Computed values

CCSD(T)//ωB97X-D3(BJ) gives gaseous Fe(O2CH) (name: (formato)iron) (remark: not checked against measurements) a VDE (anion) of 1.45 eV.
PBE0-D3(BJ)//ωB97X-D3(BJ) predicts that gaseous GaMe(OH2) (name: aqua(methyl)gallium) (remark: not checked against measurements; more diffuse functions might bind the anion more; the ion is at best metastable) has an anion vertical detachment energy (anion consists of loosely bound fragments) of 0.34 eV.
ωB97M-V//ωB97X-D3(BJ) gives gaseous XeF2 (name: xenon difluoride) (remark: not checked against measurements; spin-contaminated) a VDE (anion) of 4.24 eV.
PBE0-D3(BJ)//ωB97X-D3(BJ) gives gaseous WI6 (name: tungsten hexaiodide) (remark: not checked against measurements; probably a little low, as the bonds to iodine come out too short) a VDE (anion) of 4.04 eV.
CCSD(T)//ωB97X-D3(BJ) predicts that gaseous SeEtCl (name: chloro(ethyl)selenium) (remark: not checked against measurements; spin-contaminated) has a VDE (anion) of 2.83 eV.
B2GP-PLYP-D3(BJ)//ωB97X-D3(BJ) predicts that gaseous C2HCl3 (name: trichloroethylene) (remark: not checked against measurements) has a VDE (anion) of 2.80 eV.
r²SCAN-D4//ωB97X-D3(BJ) predicts that gaseous Hf(MeCp)2 (name: bis(methylcyclopentadienyl)hafnium) (remark: not checked against measurements; more diffuse functions might bind the anion more) has a VDE (anion) of 0.32 eV.
ωB97M-V//ωB97X-D3(BJ) predicts that gaseous MoCp(allyl)(CO) (name: (allyl)(carbonyl)(cyclopentadienyl)molybdenum) (remark: not checked against measurements) has a VDE (anion) of 1.56 eV.
PBE0-D3(BJ)//ωB97X-D3(BJ) predicts that gaseous InMe3(NHMe2) (name: (dimethylamine)trimethylindium) (remark: not checked against measurements; the ion is at best metastable) has an anion vertical detachment energy (anion consists of loosely bound fragments) of 1.11 eV.
r²SCAN-D4//ωB97X-D3(BJ) gives gaseous MoOCl(NEtMe) (name: chloro(ethylmethylamido)oxomolybdenum) (remark: not checked against measurements) a VDE (anion) of 1.21 eV.
PBE0-D3(BJ)//ωB97X-D3(BJ) predicts that gaseous CHI (name: iodomethylene) (remark: not checked against measurements) has a VDE (anion) of 2.00 eV.
ωB97M-V//ωB97X-D3(BJ) gives gaseous Rh(CO)3(NO) (name: tricarbonyl(nitrosyl)rhodium) (remark: not checked against measurements; spin-contaminated) a VDE (anion) of 2.32 eV.